First-principles data

| Crystal | Symmetry | Case | Method | Density of states within about 0.4 eV of the Fermi level [states/eV per atom] |
|---|---|---|---|---|
| AlGaSc6Si4 | C2/m | (001) biaxial strain, ε = +0.8% | DFT (LDA) | 0.586 |